DFT results

AlBN2 (space group R3m), (11-20) facet, 4.3 Å thick film by vdW-DF-cx → conduction band minimum below the vacuum level 3.88 eV